V2Ti2O7 (P-1) by r2SCAN meta-GGA → largest atomic spin magnetic moment 1.514 μ_B
Rb2IrF6 (Fm-3m) by optB88-vdW (remark: doubtful: the smearing may have much effect on the result) → largest atomic spin magnetic moment 0.619 μ_B
WCoPt2 (I4/mmm), (100)-oriented surface, 5.7 Å film by HSE03 → largest atomic spin magnetic moment 2.087 μ_B
AlSeO4F (P-1), neutral V_F, 28-atom cell by r2SCAN meta-GGA (remark: doubtful: the cell, or its vacuum, may be too small for this result) → largest atomic spin magnetic moment 0.298 μ_B
Li3OsO4 (C2/m) by HSE06 hybrid DFT (remark: not the ground state) → largest atomic spin magnetic moment 1.605 μ_B
hexagonal LiO, Ta_Li (site 2 of 2), 1 in 16 by SCAN+rVV10 → largest atomic spin magnetic moment 0.362 μ_B
Cs2RuCl6 (Fm-3m), (110) surface, 7.2 Å film by r2SCAN meta-GGA → largest atomic spin magnetic moment 1.450 μ_B
Ca3CrN3 (Cmcm), neutral V_N (site 2 of 2), 28-atom cell by TASK (remark: doubtful: differences from other cells or methods may come from unequal k-meshes, smearings or other settings) → largest atomic spin magnetic moment 2.816 μ_B
TiCo2Si, (110)-cut slab, about 8 Å thick by GGA-PBEsol (remark: doubtful) → largest atomic spin magnetic moment 0.130 μ_B
CoS2O6F2 (P-3), two-dimensional (2D) nanosheet, 2 layers by SOGGA → largest atomic spin magnetic moment 2.639 μ_B
Rb3CrO8 (I-42m) by r2SCAN meta-GGA → largest atomic spin magnetic moment 1.123 μ_B
SrNi4O8 (R-3m) by DFT-LDA (remark: doubtful: the moment doesn't fit the electron count, so bands are partly filled on this k-mesh) → largest atomic spin magnetic moment 1.041 μ_B
KFeAgF6 (C2), neutral F vacancy (site 3 of 3), 27-atom cell by r2SCAN+rVV10 → largest atomic spin magnetic moment 4.101 μ_B
VMoF6 (R-3), neutral Mo_V, 32-atom cell by GGA-PBEsol → largest atomic spin magnetic moment 1.913 μ_B
ordered CrSeCl0.5I0.5 (Pmm2), two-dimensional (2D) nanosheet, 2 layers by rVV10 → largest atomic spin magnetic moment 2.921 μ_B
CsReF6 (R-3), (11-20)-oriented surface, 12.1 Å film by HSE06 hybrid DFT → largest atomic spin magnetic moment 1.149 μ_B